Simulation summary

Crystal & Space group & System & Functional & Remark & Result & experiment \\
\hline
Mo1 O6 Re1 & P4/mmm & +1.6% (001) biaxial strain & PET-OMat-S (machine-learned potential) & - & ΔE vs. the undeformed cell 12.59 meV per atom; direction-averaged in-plane stress σ$_{ip}$ (positive for tension) 8.921 GPa & - \\
Li1 S6 Sb1 Ti2 & R3 & under uniaxial strain of -0.75% in the [0001] direction & PBE0 & - & theoretical E$_{gap}$ 1.67 eV & - \\
breithauptite (NiSb) & P6$_3$/mmc & - & DFT-PBE & - & N(E) within ~0.2 eV of E$_F$ 0.563 states/eV per atom; average Fermi velocity 6.298 10⁵ m/s & - \\
Ba1 O6 Sn1 Ti2 & Amm2 & - & DFT-PBEsol & - & harmonic average of the effective mass of holes over crystal directions 0.999 m0; Voigt–Reuss–Hill shear modulus 48.75 GPa; aggregate Young's modulus Y (VRH) 120.8 GPa; Poisson's ratio (Hill) 0.238; v$_L$ (polycrystal) 4.990 km s⁻¹ & - \\
O6 Th1 Ti2 & C2/m & under uniaxial strain of +2% in the [001] direction & DFT-PBEsol & - & harmonic average of the effective mass of holes over crystal directions 1.335 m0; ΔE vs. the undeformed cell 3.530 meV per atom; uniaxial tensile stress (negative in compression) 4.393 GPa & - \\
Ba2 Ir1 O6 Sr1 & Fm$\bar{3}$m & - & DFT-PBE & - & D$_{calc}$ 6.679 g/cm³; average nearest-neighbor distance 2.212 Å; lattice parameter along the a axis 8.648 Å; average of the 6 shortest interatomic distances from the Sr site 2.380 Å & - \\
Mg1 Se2 Sr1 & R$\bar{3}$m & -2.25% (0001) biaxial strain & DFT-PBEsol & - & lattice parameter along the a axis 4.032 Å; unit cell dimension c 20.51 Å; D$_{calc}$ 4.657 g/cm³; average nearest-neighbor distance 2.827 Å; shortest Mg–neighbor distance in the first coordination shell 2.760 Å; distance from Mg to its farthest first-shell neighbor 2.760 Å & - \\
Cl1 Sb1 Si1 & P3m1 & - & rev-vdW-DF2 & - & formation energy -0.03 eV atom⁻¹ & - \\
Cd1 S3 Zn2 & Cmc2$_1$ & - & DFT-PBE & - & harmonic average of the effective mass of holes over crystal directions 0.407 m0 & - \\
Al2 As2 Ga1 Sb1 & P3m1 & - & DFT-HSE06 & - & theoretical minimum vertical band gap 0.692 eV & - \\
O4 Ti1 Zr1 & P2/c & +1% (010) biaxial strain & DFT-PBEsol & doubtful & harmonic average of the effective mass of holes over crystal directions 1.696 m0 & - \\
Mn5Si3 & P63/mcm & on the lattice of Nb5Si3 & optB86b-vdW & - & spin polarization P close to the Fermi level -28.79 %; maximum atom-resolved spin moment 3.152 μ_B & - \\
tetragonal PbTiO$_3$ & - & - & DFT-PBE & - & lattice parameter along the a axis 3.842 Å; unit cell dimension c 4.761 Å; D$_{calc}$ 7.162 g/cm³; average nearest-neighbor distance 1.993 Å; shortest Pb–neighbor distance in the first coordination shell 2.488 Å; distance from Pb to its farthest first-shell neighbor 2.488 Å & a = 3.902, c = 4.147 Å (tetragonal), density 7.82 g/cm³ (macedonite, tetragonal, natural mineral) \\
Al2 As3 Ga1 & Cm & - & MACE-MPA-0 (machine-learned potential) & - & ΔE relative to the Cm ordered structure (39% unlike pairs) 1.228 meV per atom & - \\
SiGe & P21 & - & GFN1-xTB (tight binding) & - & Voigt–Reuss–Hill shear modulus 38.38 GPa; aggregate Young's modulus Y (VRH) 94.96 GPa; Poisson's ratio (Hill) 0.237; empirical-model Hv 5.796 GPa; v$_L$ (polycrystal) 5.319 km s⁻¹; transverse sound velocity v$_t$ of the polycrystalline aggregate 3.123 km s⁻¹ & - \\
Ba2 Hf1 Nb1 O6 & P4/mmm & - & PET-MAD-S 1.6 (machine-learned potential) & - & elastic stiffness coefficient c$_{44}$ 91.79 GPa & - \\